Computed values

When the orthorhombic MnRhB (011) surface [Pnma] is calculated with r2SCAN, the workfunction is 3.88 eV.
When the tetragonal GdTi4Fe5 (101) surface [P4/m] is calculated with r2SCAN, the workfunction is 3.37 eV.
When the trigonal CoTe2 (0001) surface [P-3m1] (nonmagnetic calculation) is calculated with r2SCAN, the workfunction is 5.06 eV.
When the monoclinic BiPa2S6 (401) surface [C2/m] is calculated with r2SCAN+rVV10, the workfunction is 4.85 eV.